Calculations on a palladium-on-tin substitution (Pd_Sn) in cassiterite (tin dioxide) (charge +1, spin 1/2, about C2v symmetry, nucleus: Sn with 6 O at 2.06 to 2.13 Å, 4.84 Å from the atom with the most spin) with HSE06 (remark: the isotropic part lacks core polarization) yield an isotropic component of the tin-119 hyperfine tensor of 5.37 MHz and an axial component b of the tin-119 hyperfine tensor (A∥ = A_iso + 2b) of 0.15 MHz.